Compound & Symmetry & Case & Theory & Remark & Result \\
\hline
CuLaPdSn$_2$ & P2$_1$/m & - & PET-OMat-S (machine-learned potential) & - & volume per atom 22.6 Å³ per atom \\
(110) zircon-type CrO$_4$Y surface & - & t$_{film}$ = 7.5 Å & PBEsol & - & net magnetization 0.17 μ_B/atom \\
SSe$_7$Sn$_2$Ti$_2$ & Cm & freestanding sheet, 1L & rVV10 & - & enthalpy of formation -0.58 eV per atom \\
(110) AlNbNiRu surface & F$\bar{4}$3m & t$_{film}$ = 8.6 Å & BLYP & doubtful: it includes the strain energy of another functional's geometry & γ$_{surf}$ 1.39 J/m2 \\
Ca$_2$SrZn$_9$ & C2/m & magnesium incorporated on the zinc sublattice (MgZn) (site 3 of 3), 1/27 substitution & r²SCAN & - & DOS within ~0.4 eV of E$_F$ 0.400 states/eV per atom \\
LiO$_2$ & Pa$\bar{3}$ & - & BEEF-vdW & - & DOS within ~0.4 eV of E$_F$ 1.307 states/eV per atom \\
La4Ga2Al & R-3m & (10-11) surface, 8.8 Å film & r²SCAN & - & γ$_{surf}$ 0.85 J/m2 \\
In$_5$La$_4$Y & P4/mmm & - & EV93 & - & DOS within ~0.2 eV of E$_F$ 0.537 states/eV per atom \\
(001) wolframite-type MoO$_4$Zn surface & - & t$_{film}$ = 4.9 Å & TASK & - & valence band maximum below the vacuum level 8.14 eV \\
Ag$_3$NaS$_2$Se$_2$Zr & Cmm2 & - & PBEsol & - & B$_0$ 37 GPa \\
monoclinic Ge$_2$In$_2$O$_7$ & - & nickel incorporated on the indium sublattice (NiIn), 1/6 substitution & r²SCAN & - & total spin moment per cell 3 μ_B; largest local magnetic moment (spin contribution) 2.080 μ_B \\
(11$\bar{2}$0) Ca$_2$CuNi$_3$Si$_2$ surface & P3m1 & t$_{film}$ = 4.0 Å & r²SCAN & - & γ$_{surf}$ 1.44 J/m2 \\
Ti4RuAlN2 & P-6m2 & - & r2SCAN+SOC & - & DOS within ~0.4 eV of E$_F$ 0.521 states/eV per atom \\
BaSrRhGe & R3m & (11-20) surface, 8.6 Å film & HSEsol+SOC & - & workfunction 2.74 eV \\
(11$\bar{2}$0) Al$_2$As$_2$BP surface & P3m1 & t$_{film}$ = 7.5 Å & PBEsol & - & γ$_{surf}$ 0.49 J/m2 \\
CaMg6Cu6 & C2/m & Zn substituting for Cu (site 2 of 2), 1 in 12 & MACE-MPA-0 (machine-learned potential) & - & ΔE$_{sub}$ -0.11 eV \\
CoGe2 & I4/mcm & (101) surface, 5.6 Å film & LDA & doubtful: it includes the strain energy of another functional's geometry & γ$_{surf}$ 1.30 J/m2 \\
(100) GeSi$_2$Sn surface & Ama2 & H-terminated 6.0 Å slab & HLE17 & - & computed band gap 1.84 eV \\
Ta3W2Mo & P4/mmm & (110) surface, 4.5 Å film & MACE-MPA-0 (machine-learned potential) & - & γ$_{surf}$ 2.79 J/m2 \\
(10$\bar{1}$0) Co$_5$W surface & P$\bar{6}$2m & t$_{film}$ = 3.8 Å & r²SCAN & doubtful & workfunction 4.47 eV \\
Te$_5$Ti & Cmcm & freestanding sheet, 1L & r2SCAN+D3(BJ) & - & cleaving energy 0.31 J/m2 \\
orthorhombic Cu$_2$GeSe$_3$ & - & phosphorus incorporated on the copper sublattice (PCu), 1/10 substitution & vdW-DF-C09 & - & DOS within ~0.4 eV of E$_F$ 0.175 states/eV per atom \\
Cd4ZnSeTe4 & I-4m2 & Ga substituting for Cd (next to 4 Te), 1 in 20 & LDA & doubtful: it includes the strain energy of another functional's geometry & ΔE$_{sub}$ 0.78 eV \\
Al$_2$SeSi & I$\bar{4}$2d & - & PBEsol & - & enthalpy of formation -0.26 eV per atom \\
Co$_2$NiSi$_5$Ti & P3m1 & neutral silicon vacancy (VSi) (site 5 of 5), 36-atom supercell & r²SCAN & - & DOS within ~0.4 eV of E$_F$ 0.349 states/eV per atom \\
Sc5Ge3 & P63/mcm & - & HSE12s & - & DOS within ~0.4 eV of E$_F$ 0.449 states/eV per atom \\
Ta3VN4 & P-6m2 & neutral N interstitial, 32-atom cell, from the pure elements & r²SCAN & - & E$_{form}$ 4.37 eV \\
CuCo2Te4 & I41/amd & neutral Te-on-Cu antisite, 28-atom cell & r²SCAN & - & DOS within ~0.4 eV of E$_F$ 0.391 states/eV per atom \\
Ag2Al & P21/m & - & HSE06 & doubtful: it includes the strain energy of another functional's geometry & enthalpy of formation -0.07 eV per atom \\
Fe$_4$P$_2$Sc & P4$_2$/mnm & platinum incorporated on the iron sublattice (PtFe), 1/16 substitution & rMS-RPBEl & - & DOS within ~0.4 eV of E$_F$ 0.694 states/eV per atom; degree of spin polarisation around E$_F$ -22.67 %; total spin moment per cell 33.26 μ_B; largest local magnetic moment (spin contribution) 2.445 μ_B \\
YSc4Pd5 & P4/mmm & (110) surface, 7.0 Å film & HISS & - & computed band gap 0.00 eV \\
YScIn2N4 & P4mm & - & r²SCAN & - & cell parameter a 3.335 Å; unit cell dimension c 9.268 Å \\